Simulation summary

cubic ordered Mg₀.₁₂₅Zn₀.₈₇₅Se (F-43m, #216), interstitial Si atom (Siᵢ), alloy with ordered site occupancies / DFT-r2SCAN (remark: the spin is unsure; a lower state may be missing) / number of unpaired electrons (q = +2): 0.0 / number of unpaired electrons (q = 0): 0.0 / number of unpaired electrons (q = -1): 1 / local magnetic moment on the Si atom in charge state -1, within its PAW sphere: 0.17 Bohr magnetons
rhombohedral lanthanum aluminate, interstitial Co atom (Coᵢ) / DFT-r2SCAN (remark: a lower state may be missing) / number of unpaired electrons (q = +3): 2 / number of unpaired electrons (q = +2): 1 / number of unpaired electrons (q = +1): 0.0 / number of unpaired electrons (q = 0): 1 / local magnetic moment on the Co atom in charge state +3, within its PAW sphere: 1.37 Bohr magnetons / local magnetic moment on the Co atom in charge state +2, within its PAW sphere: 0.86 Bohr magnetons
Ga3AlP4 (P-43m), Cu on Al's site, an ordered alloy / DFT-r2SCAN (remark: the spin is unsure) / number of unpaired electrons (q = +1): 3 / number of unpaired electrons (q = -1): 1 / number of unpaired electrons (q = -2): 0.0 / local magnetic moment on the Cu atom in charge state +1, within its PAW sphere: 0.48 Bohr magnetons
ordered Hf₀.₅Zr₀.₅O₂ (P-1, #2), Sr atom occupying a Hf lattice site (Sr_Hf), alloy with ordered site occupancies / DFT-r2SCAN / number of unpaired electrons (q = 0): 0.0 / number of unpaired electrons (q = -1): 1 / number of unpaired electrons (q = -2): 0.0
wurtzite beryllium oxide, interstitial Ag atom (Agᵢ) / DFT-r2SCAN (remark: the spin is unsure; a lower state may be missing) / number of unpaired electrons (q = +3): 0.0 / number of unpaired electrons (q = +2): 1 / number of unpaired electrons (q = +1): 0.0 / local magnetic moment on the Ag atom in charge state +2, within its PAW sphere: 0.43 Bohr magnetons